Simulation summary

GGA-PBEsol gives Au$_2$In$_3$Sn [#160] a calculated band gap of 0.00 eV.

PBE+D3(BJ) predicts that ordered GaTe$_{0.5}$Se$_{0.5}$ [#186] has a lattice constant a of 3.935 Å and a lattice constant c of 16.28 Å.

LDA gives Pb substituting for Ga in Nb6AlGa [Pm-3] (1 in 4) a density of states within about 0.4 eV of the Fermi level of 1.246 states/eV per atom.

GGA-PBEsol gives a Mn-on-Zn substitution (site 4 of 4) in MgCdZn$_4$O$_6$ [#1] (substituted fraction x = 1/8) a lattice constant a of 3.288 Å, a lattice constant b of 5.298 Å, a lattice constant c of 8.779 Å, a mean distance from the doped site to its 4 nearest neighbours of 2.029 Å and a change in volume per atom of 0.717 %.

LDA gives a sheet of MnBi2Te4 [R-3m] (2 layers) a cleavage energy of 0.26 J/m2.

PW91 predicts that a neutral missing Sn atom (site 2 of 3) in ordered Sn$_{0.75}$Ge$_{0.25}$O$_2$ [#47] (24-site supercell, all Δμ = 0 relative to the elemental phases) (remark: doubtful: it includes the strain energy of another functional's geometry) has a defect formation energy of 10.51 eV.

GGA-PBE gives the (001) face of rock-salt CaSe [#225] (thickness t = 17.9 Å) a mean distance to the nearest neighbour of 2.951 Å, a distance between the film's outermost nuclei of 15.00 Å and a shortest distance between two atoms of 2.899 Å.

PBE+D3(BJ) gives Ca3NAs [Pnma] a calculated band gap of 0.81 eV.

r²SCAN+rVV10 predicts that a Nb-on-Zr substitution in ordered Hf$_{0.5}$Zr$_{0.5}$S$_2$ [#164] (substituted fraction x = 1/9) has a largest spin moment on one atom of 0.333 μB.

optB88-vdW gives a 2D sheet of ZrSnS$_4$ [#10] (3-layer stack) an electron affinity of 6.52 eV.

LAK predicts that a neutral missing Ta atom (next to 6 P) in ordered Ta$_{0.5}$Nb$_{0.5}$As$_{0.25}$P$_{0.75}$ [#8] (24-site supercell, all Δμ = 0 relative to the elemental phases) (remark: doubtful: it includes the strain energy of another functional's geometry) has a defect formation energy of 4.20 eV.

HSE predicts that InGaAl3As5 [R3m] has a calculated smallest direct gap of 1.129 eV.

HSE gives ordered Sn$_{0.5}$Ge$_{0.5}$SeS [#5] a calculated band gap of 2.59 eV.

GGA-PBEsol predicts that the (100) surface of BaMgSi [P4/nmm] (6.9 Å film) has a work function of 3.21 eV.

revPBE predicts that the (11-20) face of RuIr [#166] (thickness t = 5.4 Å) has a work function of 4.68 eV.

MACE-MPA-0 (machine-learned potential) gives neutral interstitial B in CoAu$_3$ [#221] (supercell size: 32 atoms, chemical potential limit: Co-rich) a defect formation energy of 0.37 eV.

LDA gives MnBi$_2$Se$_2$Te$_2$ [#166] a net moment of 0.71 μB/atom.

Stillinger-Weber (force field) gives ordered Cd$_{0.4}$Zn$_{0.6}$S$_{0.6}$Se$_{0.4}$ [#160] a volume of 22.9 Å³/atom.

GGA-PBE predicts that the (100) face of CrPAs [#12] (thickness t = 3.6 Å) (remark: doubtful) has a work function of 4.41 eV.

r²SCAN predicts that ordered Al$_{0.5}$Ga$_{0.5}$P [#115] has an energy of mixing from AlP and GaP in the F-43m structure of 3.641 meV/atom.

LDA gives Sn substituting for Si (site 5 of 5) in Co4NiSi10 [R-3m] (10% Sn) a density of states within about 0.4 eV of the Fermi level of 0.305 states/eV per atom.

GGA-PBE gives a neutral missing Mg atom (8-fold site) in ordered LiMg$_{0.75}$Cd$_{0.25}$ [#166] (32-site supercell, all Δμ = 0 relative to the elemental phases) (remark: doubtful: it includes the strain energy of another functional's geometry) a defect formation energy of 0.70 eV.

PET-OMAD-S (machine-learned potential) predicts that MgCu$_3$ [#166] has an elastic constant C44 of 39.76 GPa, a Poisson's ratio (Hill average) of 0.362, a longitudinal speed of sound in a polycrystal of 4.577 km/s, a transverse speed of sound in a polycrystal of 2.127 km/s and an elastic Debye temperature of 302.1 K.

GGA-PBEsol gives the (11-20) face of SrZrBi$_2$ [#166] (thickness t = 4.3 Å) a surface energy of 0.63 J/m2.